Calculated properties

1. tetragonal Ge5SiN8 (I-4), ε_biax = -1% in the (001) plane: r²SCAN lattice constant a 6.698 Å, lattice constant c 6.781 Å, density 5.494 g/cm³, mean distance to the nearest neighbour 1.800 Å, shortest distance from N to its first shell of neighbours 1.750 Å, longest distance from N to its first shell of neighbours 1.854 Å
2. Al2AsSb (R3m), -0.5% biaxial strain in the (0001) plane: PBEsol lattice constant a 4.168 Å, lattice constant c 20.63 Å, density 4.024 g/cm³, mean distance to the nearest neighbour 2.514 Å, shortest distance from Al to its first shell of neighbours 2.465 Å, longest distance from Al to its first shell of neighbours 2.661 Å